compound, space group, system, theory, ¹⁴N quadrupole coupling constant e²qQ/h [MHz], site spin magnetisation (Voronoi-cell integration) [electrons]
beta-Si3N4, P63/m, "zinc-for-silicon substitution (Zn_Si), charge -1, spin 1/2, about Cs symmetry, nucleus: N with 2 Si at 1.74 Å and 1 Zn at 1.99 Å, with the most spin", r2SCAN on HSE06 geometries, 4.04, 0.685